At the PBEsol level, AuNiPtTa [I-4m2, No. 119] shows a B0 of 251 GPa.